Calculated properties

Na3CrH6 in R-3, Zn substituting for Cr, 1 in 7 / optPBE-vdW / total magnetic moment per cell 19 Bohr magnetons / highest spin moment of any atom 2.843 Bohr magnetons
scheelite-type CaMoO4 in I41/a, Lu substituting for Ca, 25% Lu / DFT (PBEsol) / total magnetic moment per cell 0.998 Bohr magnetons / highest spin moment of any atom 0.170 Bohr magnetons